DFT results

DFT (PBEsol) predicts that the strontium ruthenium cobalt oxide SrRuCoO6 (P312) has a V/N of 12.7 Å3/atom.
DFT (PBEsol) gives Sn2LaTaO6 (R-3) a ΔHf of -2.33 eV atom⁻¹.